Simulation summary

Compound  Space group  Functional  Result  observed
HfNi$_2$ZnAl$_4$  I4/mmm, no. 139  the Boltzmann equation for a metal (on r²SCAN's electron-phonon coupling, with PBEsol's spin-orbit correction)  mean free path of electrons at 300 K in r2SCAN, with any correction for spin-orbit coupling 10.0 nm; phonon-limited resistivity at 300 K 14.50 μΩ cm; resistivity at 300 K of a square wire 8 nm wide in r2SCAN, with any correction for spin-orbit coupling 22.5 μΩ cm; Drude lifetime of the electrons at 300 K in r2SCAN, with any correction for spin-orbit coupling 16.3 fs; ratio of the highest to the lowest resistivity by direction in r2SCAN, with any correction for spin-orbit coupling 1.77; phonon-limited resistivity at 300 K along the best direction in r2SCAN, with any correction for spin-orbit coupling 12.41 μΩ cm  -
Y$_2$RhAg  P4/mmm, no. 123  phonons alone in r²SCAN, at 300 K  mean free path of electrons at 300 K in r2SCAN, with any correction for spin-orbit coupling 8.5 nm; phonon-limited resistivity at 300 K in r2SCAN, with any correction for spin-orbit coupling 12.81 μΩ cm  -
Y$_2$Sc$_2$O  P4/mmm, no. 123  phonons alone in r²SCAN, at 300 K  mean free path of electrons at 300 K in r2SCAN, with any correction for spin-orbit coupling 2.7 nm; phonon-limited resistivity at 300 K 59.22 μΩ cm  -
ScHf$_2$N$_3$  P$\bar{3}$m1, no. 164  the Boltzmann equation for a metal (on r²SCAN's electron-phonon coupling, with PBEsol's spin-orbit correction)  mean free path of electrons at 300 K in r2SCAN, with any correction for spin-orbit coupling 6.7 nm; phonon-limited resistivity at 300 K 15.07 μΩ cm; resistivity at 300 K of a square wire 8 nm wide in r2SCAN, with any correction for spin-orbit coupling 24.9 μΩ cm; Drude lifetime of the electrons at 300 K in r2SCAN, with any correction for spin-orbit coupling 6.5 fs; ratio of the highest to the lowest resistivity by direction in r2SCAN, with any correction for spin-orbit coupling 1.14; phonon-limited resistivity at 300 K along the best direction in r2SCAN, with any correction for spin-orbit coupling 14.46 μΩ cm  -
α-Ta$_2$C  -  the Boltzmann equation for a metal (on r²SCAN's electron-phonon coupling, with PBEsol's spin-orbit correction)  mean free path of electrons at 300 K in r2SCAN, with any correction for spin-orbit coupling 14.0 nm; phonon-limited resistivity at 300 K 26.74 μΩ cm; resistivity at 300 K of a square wire 8 nm wide in r2SCAN, with any correction for spin-orbit coupling 55.1 μΩ cm; Drude lifetime of the electrons at 300 K in r2SCAN, with any correction for spin-orbit coupling 24.6 fs; ratio of the highest to the lowest resistivity by direction in r2SCAN, with any correction for spin-orbit coupling 1.38; phonon-limited resistivity at 300 K along the best direction in r2SCAN, with any correction for spin-orbit coupling 21.85 μΩ cm  resistivity 49 μΩ cm (293 K)
Sc$_2$InN  P6$_3$/mmc, no. 194  phonons alone in r²SCAN, at 300 K  mean free path of electrons at 300 K in r2SCAN, with any correction for spin-orbit coupling 6.6 nm; phonon-limited resistivity at 300 K 21.63 μΩ cm  -
Ca2ScO3  Immm  phonons alone in r²SCAN, at 300 K  mean free path of electrons at 300 K in r2SCAN, with any correction for spin-orbit coupling 6.9 nm; phonon-limited resistivity at 300 K 23.78 μΩ cm  -
Y3ThBi4  Cmmm  the Boltzmann equation for a metal (on r²SCAN's electron-phonon coupling, with PBEsol's spin-orbit correction)  mean free path of electrons at 300 K in r2SCAN, with any correction for spin-orbit coupling 11.5 nm; phonon-limited resistivity at 300 K in r2SCAN, with any correction for spin-orbit coupling 26.32 μΩ cm; resistivity at 300 K of a square wire 8 nm wide in r2SCAN, with any correction for spin-orbit coupling 46.8 μΩ cm; Drude lifetime of the electrons at 300 K 17.8 fs; ratio of the highest to the lowest resistivity by direction in r2SCAN, with any correction for spin-orbit coupling 1.06; phonon-limited resistivity at 300 K along the best direction in r2SCAN, with any correction for spin-orbit coupling 25.60 μΩ cm  -
Sc$_6$S$_5$  C2/m, no. 12  phonons alone in r²SCAN, at 300 K  mean free path of electrons at 300 K in r2SCAN, with any correction for spin-orbit coupling 5.0 nm; phonon-limited resistivity at 300 K in r2SCAN, with any correction for spin-orbit coupling 63.84 μΩ cm  -
Nb2SnB  P63/mmc  the Boltzmann equation for a metal (on r²SCAN's electron-phonon coupling, with PBEsol's spin-orbit correction)  mean free path of electrons at 300 K in r2SCAN, with any correction for spin-orbit coupling 7.1 nm; phonon-limited resistivity at 300 K in r2SCAN, with any correction for spin-orbit coupling 22.36 μΩ cm; resistivity at 300 K of a square wire 8 nm wide in r2SCAN, with any correction for spin-orbit coupling 32.2 μΩ cm; Drude lifetime of the electrons at 300 K 10.1 fs; ratio of the highest to the lowest resistivity by direction in r2SCAN, with any correction for spin-orbit coupling 1.50; phonon-limited resistivity at 300 K along the best direction in r2SCAN, with any correction for spin-orbit coupling 19.89 μΩ cm  -
Er2Mg2Rh  I4/mmm  phonons alone in r²SCAN, at 300 K  mean free path of electrons at 300 K in r2SCAN, with any correction for spin-orbit coupling 9.8 nm; phonon-limited resistivity at 300 K in r2SCAN, with any correction for spin-orbit coupling 16.79 μΩ cm  -
MgPt$_5$Si  P4/mmm, no. 123  the Boltzmann equation for a metal (on r²SCAN's electron-phonon coupling, with PBEsol's spin-orbit correction)  mean free path of electrons at 300 K in r2SCAN, with any correction for spin-orbit coupling 6.8 nm; phonon-limited resistivity at 300 K 21.45 μΩ cm; resistivity at 300 K of a square wire 8 nm wide in r2SCAN, with any correction for spin-orbit coupling 32.2 μΩ cm; Drude lifetime of the electrons at 300 K in r2SCAN, with any correction for spin-orbit coupling 12.1 fs; ratio of the highest to the lowest resistivity by direction in r2SCAN, with any correction for spin-orbit coupling 1.47; phonon-limited resistivity at 300 K along the best direction in r2SCAN, with any correction for spin-orbit coupling 19.18 μΩ cm  -
ThAuAl$_2$  Cmcm, no. 63  the Boltzmann equation for a metal (on r²SCAN's electron-phonon coupling, with PBEsol's spin-orbit correction)  mean free path of electrons at 300 K in r2SCAN, with any correction for spin-orbit coupling 7.3 nm; phonon-limited resistivity at 300 K 28.19 μΩ cm; resistivity at 300 K of a square wire 8 nm wide in r2SCAN, with any correction for spin-orbit coupling 40.4 μΩ cm; Drude lifetime of the electrons at 300 K in r2SCAN, with any correction for spin-orbit coupling 11.8 fs; ratio of the highest to the lowest resistivity by direction in r2SCAN, with any correction for spin-orbit coupling 2.15; phonon-limited resistivity at 300 K along the best direction in r2SCAN, with any correction for spin-orbit coupling 22.64 μΩ cm  -
Y$_4$GeSe$_3$  I4/mmm, no. 139  phonons alone in r²SCAN, at 300 K  mean free path of electrons at 300 K in r2SCAN, with any correction for spin-orbit coupling 8.5 nm; phonon-limited resistivity at 300 K in r2SCAN, with any correction for spin-orbit coupling 22.84 μΩ cm  -
TiW7  P4/mmm  the Boltzmann equation for a metal (on r²SCAN's electron-phonon coupling, with PBEsol's spin-orbit correction)  mean free path of electrons at 300 K in r2SCAN, with any correction for spin-orbit coupling 24.4 nm; phonon-limited resistivity at 300 K in r2SCAN, with any correction for spin-orbit coupling 5.73 μΩ cm; resistivity at 300 K of a square wire 8 nm wide in r2SCAN, with any correction for spin-orbit coupling 22.2 μΩ cm; Drude lifetime of the electrons at 300 K in r2SCAN, with any correction for spin-orbit coupling 26.2 fs; ratio of the highest to the lowest resistivity by direction 1.06; phonon-limited resistivity at 300 K along the best direction 5.52 μΩ cm  -
rocksalt ScAs  Fm$\bar{3}$m, no. 225  phonons alone in r²SCAN, at 300 K  mean free path of electrons at 300 K in r2SCAN, with any correction for spin-orbit coupling 29.6 nm; phonon-limited resistivity at 300 K in r2SCAN, with any correction for spin-orbit coupling 18.33 μΩ cm  -